Calculated properties

Q: What does rev-vdW-DF2 give for the reaction SiClOCH(CH3)2* → CH3CH(CH3)O* + SiCl* on Si/Ti-terminated Ti5Si3(0001) (remark: the program warned about an electronic state; the barrier may be too low, as DFT didn't follow the whole path)?
A: The breaking O-Si bond distance at the TS is 2.68 angstrom, the magnitude of the TS imaginary frequency with the slab atoms held fixed is 46 1/cm, the q_Bader(ads) at the TS is -1.10 e and the change in forward activation energy on including zero-point energy is -0.03 eV.